Simulation summary

* Li2TaNbO6 (R-3): SevenNet-0 (machine-learned potential) average volume per atom 11.0 Å³ per atom
* diamond-cubic Ge (Fd-3m), (001) surface, 9.9 Å film, hydrogen-capped: PBE+D3(BJ) E_vac − E_VBM 4.72 eV
* ordered Mg₀.₂Cd₀.₂Zn₀.₆Se (Imm2, No. 44), (100) slab, film thickness 4.1 Å: r²SCAN average nearest-neighbor distance ⟨dNN⟩ 2.410 Å, vertical distance between the film's topmost and bottommost nuclei 2.578 Å, minimum nearest-neighbour distance 2.360 Å
* ZnAg5Sb2 (Cm), middle pair: PET-OMat-S (machine-learned potential) pair binding energy (negative = bound) -0.088 eV
* rutile TiO₂ (P4₂/mnm, No. 136), (100) slab, film thickness 6.9 Å: revPBE (remark: doubtful: it includes the strain energy of another functional's geometry) surface energy 0.60 J m-2; vs experimental value: TiO2 (rutile, P42/mnm): mean surface energy = 2.2 J/m² (anhydrous surface)
* TaRe (Cmmm), (100) surface, 7.9 Å film: GGA-PBE computed Eg 0.00 eV
* InAlO₃ (R3c, No. 161), (112̄0) slab, film thickness 7.7 Å: GGA-PBEsol average nearest-neighbor distance ⟨dNN⟩ 1.910 Å, vertical distance between the film's topmost and bottommost nuclei 6.994 Å, minimum nearest-neighbour distance 1.807 Å
* BaSO3 (Pnma): GGA-PBEsol ΔHf -2.27 eV per atom; vs experimental value: BaSO3 (P21/m): formation enthalpy = -281.9 kcal/mol (298 K)
* NaH₄PO₅ (P2₁/m, No. 11): GGA-PBE (remark: doubtful: it includes the strain energy of another functional's geometry) ΔHf -1.58 eV per atom; vs experimental value: NaH4PO5 (Pna21): formation enthalpy = -1.727 eV/atom (298 K)
* ZrPtS₂Se₂ (Pm, No. 6): PET-MAD-S 1.6+D3(BJ) (machine-learned potential) lowest ω_opt(Γ) (< 0 if imaginary) 41.24 cm-1
* AlNbN₂Br₂ (Pm, No. 6): HSE06@PBE computed Eg 2.31 eV
* rhombohedral CrCl₃ (R3̄, No. 148), 2D slab, layer number N = 1: rev-vdW-DF2 largest atomic spin magnetic moment 2.843 μ_B